Within harmonic transition-state theory on rev-vdW-DF2, c-[C(C(C)(CH3))CHCHC(CH2)CHCH]* + O* → c-[C(C(C)(CH3))CHCC(CH2)CHCH]* + OH* on Ru(0001) (remark: this method missed its lab check on barriers) is found to have a 200 °C forward rate constant per site at unit coverages, log10(k/s⁻¹) of -4.3, a 300 °C forward rate constant per site at unit coverages, log10(k/s⁻¹) of -1.2, a 400 °C forward rate constant per site at unit coverages, log10(k/s⁻¹) of 1.0 and a log10 of the reverse reaction rate per site in s⁻¹ at unit coverages and 300 °C of 6.8.
the reaction CH2C(O)CCO* + O* → CHC(O)CCO* + OH* on the Ir(211) surface was studied in rev-vdW-DF2 (remark: this method missed its lab check), where its reaction barrier referenced to the separately adsorbed reactants equals 1.73 eV.
orthorhombic antipolar Hf0.5Zr0.5O2 (space group No. 61, Pbca) containing magnesium on 9.38% of its cation sites and charge-balancing oxygen vacancies on 4.69% of its O sites (unstressed, disorder represented by a single Zr15Hf14Mg3O61 quasirandom cell) was studied in HSE06 on r2SCAN+rVV10 geometries (remark: not checked against measurements), where its total energy relative to the ferroelectric orthorhombic phase (Pca21) equals -8.7 meV per formula unit.
gaseous RhCp(NH3) (name: ammine(cyclopentadienyl)rhodium) was studied in ωB97M-V//ωB97X-D3(BJ), where its GS spin multiplicity equals 3.
N trapped at a vacancy in Ti (space group P63/mmc) (N next to 6 Ti) was studied in r²SCAN, where its minimum N-Ti distance equals 2.05 Å, its distance from N to the nearest occupied ideal Ti lattice site equals 2.03 Å and its off-centre distance of N from the nearest Ti vacancy site equals 3.8 Å.
Within PBE0-D3(BJ)//ωB97X-D3(BJ), the gas-phase dissociative ionization e⁻ + NiCl(OH) → NiCl⁺ + OH + 2 e⁻ (remark: not checked against measurements) is found to have a thermochemical onset at 0 K of 12.79 eV.
Within r²SCAN, an O atom (neighbours Ga at 1.85 Å (which has 4 O), Zn at 1.95 Å (4 O), Zn at 2.05 Å (5 O), Zn at 2.07 Å (4 O); 2.57 Å from the defect) at interstitial H (charge -1; as H on metal; nearest metals Zn at 1.7 Å, Zn at 1.8 Å, In at 2.1 Å, In at 3.1 Å and In at 3.3 Å) in amorphous indium gallium zinc oxide with an atomic ratio of In:Ga:Zn = 2:1:1 (remark: such values missed their lab check; a learned potential made the glass; usually not the lowest form at this charge; the sign means little, as η is near 1) is found to have a NQCC C_Q for ¹⁷O of -2.40 MHz and an EFG tensor asymmetry of 0.91.
Within ωB97M-V//ωB97X-D3(BJ), the gas-phase dissociation AlBr3(NHMe2)⁺ → AlBr2(NHMe2) + Br⁺ (remark: not checked against measurements) is found to have an energy of dissociation at 0 K of 7.04 eV.
Within B3LYP-D4/C-PCM with 12 explicit outer waters, [Ag(NH2OH)(OH)](aq) (linear, singlet, ligand bound by 1 amine N, protonated at O on N; ligand, in any protonation state: hydroxylamine) is found to have an avg. d(Ag–N_amine) of 2.136 Å, a mean bond length ⟨Ag–OH⟩ of 2.104 Å, a number of hydrogen bonds donated to outer-sphere water molecules of 4 and a number of hydrogen bonds accepted from outer-sphere water molecules of 4.
Within r²SCAN, H interstitial in an W(110)-electroded amorphous Al2O3 stack (1.1 Å from the outermost atomic plane of the electrode at interface 1, 8.8×10¹³ cm⁻²) (remark: one site in one model; not checked against measurements) is found to have a defect formation energy, EF set by the metal electrode, μ from the total energy of the H2 molecule of -0.76 eV.
the gas-phase abstraction GeCl4 + SiCl3 → GeCl3 + SiCl4 was studied in ωB97X-D3(BJ), where its 298 K reaction entropy at 1 bar equals -1.0 J/(mol K) and its zero-point vibrational energy contribution to the heat of reaction equals 0.9 kJ mol⁻¹.
Within detailed balance with unit sticking on rev-vdW-DF2, Si-terminated hexagonal MoSi2(10-11) with adsorbed SiCl3F (remark: this method missed its lab check on binding energies) is found to have a log10 of the desorption rate constant in s⁻¹ at 200 °C of 12.3, a log10 of the desorption rate constant in s⁻¹ at 300 °C of 12.9 and a log10 of the desorption rate constant in s⁻¹ at 400 °C of 13.2.
gaseous TaCl5(SMe2)⁺ (doublet, in loosely held pieces, cation of: pentachloro(dimethyl sulfide)tantalum) was studied in ωB97X-D3(BJ) (remark: DFT may falsely share the charge between the ion's pieces), where its ZPE correction equals 2.284 eV.
Within LAK with a full core hole on r2SCAN geometries, an O atom (neighbours Ga at 1.89 Å (which has 5 O), In at 2.08 Å (6 O), In at 2.20 Å (6 O)) in low-density a-InGaZnO4 model with ρ = 5.53 g·cm⁻³ (defect-free quenched configuration #1, spectral broadening 1 eV, measured ZnO peak used as the energy calibration standard) (remark: not checked against measurements; a learned potential made the glass) is found to have a X-ray absorption cross-section σ at O K-edge peak 1 of 5 of 0.90 Mb, an O K-edge absorption cross section at the 2nd of 5 peaks of 0.90 Mb, an O K-edge absorption cross section at the 3rd of 5 peaks of 0.49 Mb, an O K-edge absorption cross section at the 4th of 5 peaks of 0.51 Mb and an O K-edge absorption cross section at the 5th of 5 peaks of 0.45 Mb.
thermal ALD of Rh on Rh(111) from Rh(C2H4)2Cp, then NH3, then H2 (doses: 10 Pa for 2 s then 100 Pa for 10 s then 100 Pa for 10 s, with 5 s purges) was studied in a mean-field microkinetic model on optB88-vdW//rev-vdW-DF2 (worse than guessing on published processes) (remark: this model missed its lab check; the model has no sink for the precursor's carbon, so any that stays limits growth; self-limited growth), where its net Rh growth per cycle at 400 °C equals 2.4 atoms/nm².
Within r²SCAN, the H_i-C_S complex in tungstenite (WS2) (space group P63/mmc, #194) (2H polytype, at the measured lattice, charge -1, C3v symmetry, atom: the defect's C, with 1 H and 3 W as neighbours) is found to have a largest eigenvalue of the on-site force-constant matrix (all other atoms held fixed) of 50.6 eV/Å², a middle eigenvalue of the on-site force-constant matrix with all other atoms held fixed of 16.3 eV/Å² and a self-force constant along the softest principal axis with the rest of the lattice frozen of 16.1 eV/Å².
Within r²SCAN, Ni_C in diamond (C) (total magnetic moment 1 μB for q = +1 and 2 μB for q = 0) (remark: the spin is unsure; the carrier changes its orbital on the way; from an extrapolated curve; such barriers missed their lab check, and real ones can be far lower) is found to have a classical hole capture barrier at charge 0 from the configuration coordinate diagram of 1.32 eV.
Within HSE06, the H_i-P_Si complex in Si2N2O (space group Cmc21, #36) (charge -1, spin 1/2, about C1 symmetry, nucleus: O with 1 P at 1.63 Å and 1 Si at 1.64 Å, 1.63 Å from the atom with the most spin) (remark: this charge is never the stable one) is found to have a smallest-magnitude principal value of the ¹⁷O hyperfine tensor of 1.04 MHz, a ¹⁷O principal hyperfine coupling constant (middle by magnitude) of 3.44 MHz, a largest-magnitude principal value of the ¹⁷O hyperfine tensor of -26.3 MHz and a core-polarization contribution to the ¹⁷O isotropic hyperfine coupling constant of 6.83 MHz.
Within HSE06, Al on Y's site next to interstitial H in cubic Y2O3 (space group Ia-3) (in its lowest form at each charge) (remark: the pair may not be bound; not checked against measurements) is found to have a (+1/-1) charge transition level above the VBM at -1.5% hydrostatic volume change of 3.785 eV, a (+1/-1) charge transition level above the VBM at +1.5% hydrostatic volume change of 3.845 eV, a defect level (+1/-1) above Ev with -2% biaxial strain in the (001) plane, in the energetically preferred orientation of 3.774 eV, a defect level (+1/-1) above Ev with +2% biaxial strain in the (001) plane, in the energetically preferred orientation of 3.816 eV, an ε(+1/-1) − E_VBM for the lowest-energy orientation under [110] uniaxial stress at -1% strain of 3.804 eV and an ε(+1/-1) − E_VBM for the lowest-energy orientation under [110] uniaxial stress at +1% strain of 3.830 eV.
the reaction AlHBr* → AlH* + Br* on Mo(110) was studied in RPBE//rev-vdW-DF2 (remark: a bond is so stretched that an adsorbate may be little more than its pieces; no saddle, as the path falls straight to the products), where its E_max(proposed path) − E(adsorbed reactant) equals 0.13 eV.
Within r²SCAN, polar orthorhombic (Pca21) HfO2 with Ce on 6.25% of the cation sites (ε = +3% (biaxial), (111) film, Hf30Ce2O64 SQS supercell, uniform P reversal, oxygen moving across the cation planes via a Pbcm structure) (remark: not checked against measurements) is found to have a polarization reversal barrier of 196.6 meV per formula unit, a total energy change on polarization reversal with the dopant configuration frozen of -9.8 meV per formula unit and a spontaneous polarisation along c, taken as half the switched charge of 79.2 μC cm⁻².
gaseous TiCl4(OH2) (name: aquatetrachlorotitanium) was studied in binary-encounter-Bethe (BEB) theory on Hartree-Fock orbitals with an ωB97M-V threshold (remark: not checked against measurements; Hartree-Fock's electronic state may differ from DFT's), where its σ_ion (total, electron impact, 12 eV) equals 0.205 Å², its σ_ion (total, electron impact, 15 eV) equals 1.73 Å², its σ_ion (total, electron impact, 20 eV) equals 5.91 Å², its σ_ion (total, electron impact, 30 eV) equals 11.5 Å², its σ_ion (total, electron impact, 50 eV) equals 16.1 Å² and its σ_ion (total, electron impact, 70 eV) equals 17.1 Å².
the reaction TiBr4* + SiCl3* → TiBr3* + SiBrCl3* on Si-terminated C49-TiSi2(021) (axes a < c < b) was studied in rev-vdW-DF2 (remark: this method missed its lab check; the path may rise further; only an estimate, as no saddle converged; further bonds break past the saddle; the top lies below the separated reactants or products), where its reaction barrier referenced to the separately adsorbed reactants equals -0.03 eV.
the gas-phase reaction SiCl(CH3)3 + cyclo[OSiH2OSiH2] → Si(CH3)3(OSiH2OSiH2Cl) (second reactant: a molecular model of a siloxane ring of two Si; surface modeled: silica) was studied in ωB97X-D3(BJ), where its Hirshfeld charge on the less positive Si at the reaction site in the product equals 0.43 e and its Hirshfeld charge on the more positive Si at the reaction site in the product equals 0.45 e.
Within r2SCAN+rVV10, the etch step (*O)2SiF(OH) + HCl(g) → (*O)2SiClF + H2O(g) (HCl replacing OH) on α-quartz SiO2(0001) with 9.7 geminal silanols per nm² (1.44 nm² cell) (remark: this method missed its lab check on barriers) is found to have an activation energy from the adsorbed state of 1.10 eV, an E(TS) − E(separated reactants) of 0.80 eV, an Ea,rev (from adsorbed products) of 0.69 eV and an overall reaction barrier, taken as the greatest climb from any state to a later one on the energy profile including desorption of 1.10 eV.
The reaction SiHCl2* → SiCl2* + H* (decomposition of an adsorbed fragment; the group's H moves to a surface Si atom that is three or more bonds from its site, and its Si atom bonds to a surface Si atom that is two bonds from its site) at the two atoms of one dimer (Si-SiHCl2 and Si-H) on otherwise clean silicon (001)-(2×1) surface (2.36 nm² slab cell) was studied in r2SCAN+rVV10, where its ZPE(TS) − ZPE(initial state of the path) equals -0.04 eV and its ΔZPE of reaction equals 0.00 eV.
Within r2SCAN+rVV10, a bilayer of α-In2Se3-type In2S3 (fourfold side down) on α-In2Se3-type In2S3 (fourfold side up) midway between AcBbA BaAcB and AcBbA CbBaC stacking (bottom-up stacking notation, uppercase anions) (remark: not checked against measurements; a layer's own planes slip at some shifts, so it may keep its form only by symmetry) is found to have an energy relative to AcBbA BaAcB stacking of 22.22 meV per unit cell and a van der Waals gap (distance between facing atomic planes) of 3.169 Å.
WC-type NbN (r2SCAN-relaxed structure) was studied in HSE06 + Boltzmann transport with a constant mean free path (remark: not checked against measurements; its Fermi surface is small, so slight doping could change this greatly), where its relative resistivity change in a transverse magnetic field (orbital effect, averaged over three axes, B times mean free path of 100 T nm) equals 1.6 %, its relative resistivity change in a transverse magnetic field (orbital effect, averaged over three axes, B times mean free path of 1000 T nm) equals 130 %, its longitudinal orbital magnetoresistance Δρ/ρ at Bℓ = 100 T nm, averaged over three axes equals 0.024 % and its longitudinal orbital magnetoresistance Δρ/ρ at Bℓ = 1000 T nm, averaged over three axes equals 0.52 %.
The reaction [C2H3O2]* + Hf(NMe2)4 → NMe2* + [C2H3O2]Hf(NMe2)3* (Hf(NMe2)4 = tetrakis(dimethylamido)hafnium) at a full inhibitor layer of acetic acid (bound by AcOH → C2H3O2* + ½ H2; 5.6 per nm²) on clean (100) surface of TiN (lateral cell area: 1.78 nm²) was studied in r2SCAN+rVV10 (remark: not checked against measurements; from a constrained structure, not a true saddle), where its apparent barrier (transition state vs. separated reactants) equals 2.70 eV.
the second intermediate in the aqueous oxidation of the Ge-Si bond of Ge(OSiH3)3-SiH3 (a cluster model of SiGe under its native oxide) by H2O2 (3 further explicit waters, etchant at 1 mol/L, multistep oxidation; at this point: with the bond broken and nothing in its place) was studied in ωB97M-V/SMD//B3LYP-D4, where its central Ge atomic charge (IAO) equals 0.86 e and its IAO partial charge of the leaving silicon atom equals 1.02 e.
Within RPBE, the asymmetric 45.0° grain boundary (4 -4 1)/(-1 -14 10) (Σ99) in fluorite CoSi2 (remark: not checked against measurements) is found to have a γGB of 1.13 J/m2.
Within HISS, interstitial Ir in monoclinic HfO2 (space group P21/c) (net spin 1 μB at charge +2 and 0 μB at charge +1) (remark: such values missed their lab check) is found to have a free-to-bound emission linewidth at 0 K (electron capture in charge state +2) of 0.52 eV.